Computed values

| formula | case | method | remark | result |
|---|---|---|---|---|
| oxygen vacancy near the Al2SiO5/GaN(0001) interface | interface 2: N-polar GaN (000-1) vs. amorphous Al2SiO5, site 2.5 Å inside the Al2SiO5, bonded to 1 Al + 1 Si | HISS | one site in one model; a metastable level in HSE06; a nearby site is lower; a lower state of another sort isn't counted; not converged with the cell's size; a lower structure may be missing; the same calculation in HSE06 missed its lab check | Fermi level position above the GaN VBM where the stable charge state changes between +2 and +1 2.82 eV |
| N vacancy near the interface of Si3N4 on the polar faces of GaN | N-face (000-1) GaN/a-Si3N4 interface 2, site 2.2 Å into the Si3N4, bonded to 3 Si | TASK | one site in one model; one charge is only metastable; the same calculation in HSE06 missed its lab check | Fermi level position above the GaN VBM where the stable charge state changes between 0 and -1 3.78 eV |
| C at the Ga site near the SiO2-on-GaN polar-face interfaces | 3.7 Å from the SiO2/Ga-face GaN(0001) interface (interface 1), on the GaN side | TASK | one site in one model; one charge is only metastable; the same calculation in HSE06 missed its lab check | Fermi level position above the GaN VBM where the stable charge state changes between +2 and +1 -0.20 eV |